Computed values

Formula, Case, Method, Remark, Result
clean monoclinic HfO2(-111), "ordered monolayer of the carboxylic acid C19H38O2 (R-COOH → RCOO* + H*, R = octadecyl, H* on a surface anion), molecular coverage 2.29 nm⁻², 1 per periodic cell", BEEF-vdW on rev-vdW-DF2 geometries, not checked against measurements, grafting energy per molecule from the vapour onto the ungrafted surface (favourable when negative) -3.16 eV
bare Pt(111), "ordered monolayer of the thiol C8H18S (R-SH → RS* + ½ H2, R = octyl), 5 molecules per nm², 1 per cell", r2SCAN+rVV10 on rev-vdW-DF2 geometries, not checked against measurements, grafting energy per molecule from the vapour onto the ungrafted surface (favourable when negative) -2.17 eV; substrate workfunction (WF) before SAM deposition 5.84 eV
bare Cu(111), "ordered monolayer of the thiol C12H26S (R-SH → RS* + ½ H2, R = dodecyl), 3.64 molecules per nm², 1 per cell", BEEF-vdW on rev-vdW-DF2 geometries, not checked against measurements; without the metal adatoms that real thiolates bind, grafting energy per molecule from the vapour onto the ungrafted surface (favourable when negative) -1.34 eV
W(110) (clean surface), "ordered monolayer of the phosphonic acid C4H11O3P (R-PO(OH)2 → RPO3* + H2, R = butyl), molecular coverage 3.54 nm⁻², 1 per periodic cell", BEEF-vdW on rev-vdW-DF2 geometries, not checked against measurements, grafting energy per molecule from the vapour onto the ungrafted surface (favourable when negative) -3.17 eV; substrate workfunction (WF) before SAM deposition 5.06 eV